crystal	case	method	elastic strain energy [meV per atom]	average in-plane stress σ_2D (+ tensile, − compressive) [N/m]
LiBr	sheet, +1.6% biaxial strain in its plane	PBE+D4	1.780	0.491